Crystal; System; Method; Remark; Result
non-crystalline In–Ga–Zn oxide with [In]:[Ga]:[Zn] = 1:1:4; "O atom (bonded to 1 In, 1 Ga and 2 Zn; 2.94 Å from the defect) at interstitial H (charge -1; as H on metal; nearest metals In at 1.8 Å, Ga at 2.4 Å, Zn at 2.6 Å, Zn at 2.7 Å and Ga at 3.3 Å)"; LAK on r²SCAN geometries; "such values missed their lab check; a learned potential made the glass; usually not the lowest form at this charge; the sign means little, as η is near 1"; ¹⁷O quadrupole coupling C_Q (eQV_zz/h) -2.71 MHz
InGaZnO₄ in the amorphous phase; "O atom (bonded to 1 In, 1 Ga and 1 Zn; to 1 In, 1 Ga and 2 Zn without the defect; 2.65 Å from the defect) at interstitial H (charge -1; as a hydroxyl; nearest metals Zn at 2.6 Å, Ga at 2.7 Å, In at 2.7 Å, Zn at 2.8 Å and Ga at 2.8 Å)"; HSE06 on r²SCAN geometries; "such values missed their lab check; a learned potential made the glass; metals trap two of the electrons, and in HSE06 such forms are almost never as stable as charge +1"; ¹⁷O quadrupole coupling C_Q (eQV_zz/h) 4.96 MHz
non-crystalline In–Ga–Zn oxide with [In]:[Ga]:[Zn] = 3:1:1; "O atom (bonded to 2 In, 1 Ga and 1 Zn; 2.73 Å from the defect) at an O vacancy holding one H (charge -1; as H on metal; the missing O was bonded to 2 In and 1 Zn; nearest metals In at 1.6 Å, In at 2.1 Å, In at 2.2 Å, Zn at 2.6 Å and Zn at 3.1 Å)"; r²SCAN; "such values missed their lab check; a learned potential made the glass; it may ionize in a larger cell; metals trap two of the electrons, and in HSE06 such forms are almost never as stable as charge +1"; "¹⁷O quadrupole coupling C_Q (eQV_zz/h) -2.10 MHz; quadrupolar asymmetry 0.72"
non-crystalline In–Ga–Zn oxide with [In]:[Ga]:[Zn] = 2:1:2; "O atom (bonded to 2 In and 1 Zn; 3.56 Å from the defect) at an O vacancy holding two H (charge +2; as one H on metal and a hydroxyl; the missing O was bonded to 2 In and 2 Zn; nearest metals In at 2.2 Å, In at 2.6 Å, Zn at 2.7 Å, Zn at 3.0 Å and In at 3.8 Å)"; r²SCAN; "such values missed their lab check; a learned potential made the glass; the structure isn't a minimum in HSE06"; "¹⁷O quadrupole coupling C_Q (eQV_zz/h) 5.79 MHz; quadrupolar asymmetry 0.43"
In-Zn-O in the amorphous phase (In:Zn at. ratio 1:5); "O atom (bonded to 3 In and 1 Zn; 3.17 Å from the defect) at an O vacancy (charge 0; the missing O was bonded to 3 In and 2 Zn; nearest metals In at 1.5 Å, Zn at 2.2 Å, Zn at 2.3 Å, In at 2.6 Å and In at 2.6 Å)"; HSE06 on r²SCAN geometries; "such values missed their lab check; a learned potential made the glass"; ¹⁷O quadrupole coupling C_Q (eQV_zz/h) 2.75 MHz
In-Zn-O in the amorphous phase (In:Zn at. ratio 1:1); "O atom (bonded to 3 In and 1 Zn; 2.81 Å from the defect) at an O vacancy (charge 0; the missing O was bonded to 3 In and 1 Zn; nearest metals Zn at 1.8 Å, In at 2.0 Å, In at 2.5 Å, In at 2.7 Å and Zn at 2.8 Å)"; LAK on r²SCAN geometries; "such values missed their lab check; a learned potential made the glass"; ¹⁷O quadrupole coupling C_Q (eQV_zz/h) 2.95 MHz
non-crystalline In–Ga–Zn oxide with [In]:[Ga]:[Zn] = 1:3:2; O atom (bonded to 2 Ga and 1 Zn at 1.85 to 1.94 Å) (the lower in coupling of 2 such), pristine structure from quench run 1; r²SCAN with semicore states; "such values missed their lab check; a learned potential made the glass"; ¹⁷O quadrupole coupling C_Q (eQV_zz/h) 5.51 MHz
non-crystalline In–Ga–Zn oxide with [In]:[Ga]:[Zn] = 3:1:2; "O atom (bonded to 3 In and 1 Zn; 2.97 Å from the defect) at an O vacancy holding one H (charge +1; as H on metal; the missing O was bonded to 3 In and 1 Zn; nearest metals Zn at 1.8 Å, In at 2.1 Å, In at 2.5 Å, In at 2.6 Å and Zn at 3.6 Å)"; HSE06 on r²SCAN geometries; "such values missed their lab check; a learned potential made the glass"; ¹⁷O quadrupole coupling C_Q (eQV_zz/h) 1.72 MHz